DFT results

Q: What does TASK on r2SCAN geometries give for 4.5×10²⁰ cm⁻³ Sb-doped SiC (polytype 3C, F-43m, C-site dopant fraction 0.926%) (without spin-orbit coupling, periodic arrangement of neutral dopant atoms, undoped bulk r2SCAN cell dimensions) (remark: not checked against measurements)?
A: The free-electron density normalized to the dopant density (n/N_dop) is 1.